{"compound": "In2GaP3", "space_group": "I-4m2", "system": "(100)-oriented surface, 10.1 Å slab", "method": "SCAN", "electron affinity [eV]": 4.20}
{"compound": "B3SbAs2", "space_group": "Imm2", "system": "(010)-oriented surface, 15.7 Å slab", "method": "SCAN", "electron affinity [eV]": 4.71}
{"compound": "tetragonal hafnium oxide", "system": "(100)-oriented surface, 5.4 Å slab", "expt.": "HfO2 (phase not stated): electron affinity 2.7 eV", "method": "AM05", "electron affinity [eV]": 1.77}
{"compound": "BiSbTe3", "space_group": "R3m", "system": "2D sheet, 3 ML", "method": "r²SCAN+D4", "remark": "doubtful", "electron affinity [eV]": 4.38}
{"compound": "rutile (titanium dioxide)", "system": "(100)-oriented surface, 9.2 Å slab", "expt.": "TiO2 (rutile, P42/mnm): electron affinity 3.9 eV (approximate)", "method": "PBE", "electron affinity [eV]": 5.32}
{"compound": "ordered Mg0.5Zn0.5O", "space_group": "P3m1", "system": "(11-20)-oriented surface, 8.2 Å slab", "method": "PBEsol", "electron affinity [eV]": 3.65}
{"compound": "CuGaPCl", "space_group": "R3m", "system": "(11-20)-oriented surface, 3.9 Å slab", "method": "revPBE+D3(BJ)", "electron affinity [eV]": 2.96}
{"compound": "Cs2PtC2", "space_group": "P-3m1", "system": "(11-20)-oriented surface, 11.2 Å slab", "method": "PBEsol", "electron affinity [eV]": 1.10}
{"compound": "ordered Sb2S1.5Se1.5", "system": "2D sheet", "method": "rVV10", "electron affinity [eV]": 4.51}
{"compound": "HfS2", "system": "sheet", "method": "LDA", "electron affinity [eV]": 5.41}
{"compound": "Ca2Si", "space_group": "Fm-3m", "system": "(111) surface, 8.3 Å film", "method": "HSE06@PBE", "electron affinity [eV]": 1.71}
{"compound": "bismuth telluride (Bi2Te3)", "space_group": "R-3m", "system": "2D sheet, 1L", "expt.": "Bi2Te3 (R-3m): electron affinity 5.2 eV", "method": "PBE+D3", "electron affinity [eV]": 4.19}